{"formula": "ordered Ga₀.₈Al₀.₂As", "sg": "I-4", "xc": "MACE-MPA-0 (machine-learned potential)", "mean atomic volume [A^3/atom]": 24}